DFT results

## lonsdaleite elemental silicon, under biaxial strain of -3% in the (10-10) plane
PBEsol results
Voigt–Reuss–Hill shear modulus: 55.23 GPa
Young's modulus (Voigt–Reuss–Hill average): 142.0 GPa
E_strained − E_unstrained: 24.75 meV atom⁻¹
⟨σ∥⟩ (tension positive): -6.572 GPa
Hill-averaged Poisson ratio: 0.286
longitudinal wave velocity of the polycrystalline aggregate: 8.694 km s⁻¹
experiment: Si (phase not stated): Young's modulus = 164 GPa (polycrystal, indentation modulus, as-grown fluidized-bed granules, nanoindentation); unstrained Si (Fd-3m): shear modulus = 66.7 GPa (298 K, Voigt-Reuss-Hill average), Poisson's ratio = 0.279, longitudinal speed of sound = 9.04 km/s

## zinc-blende GaSb (F-43m)
PBEsol results
average volume per atom: 29 Å³/atom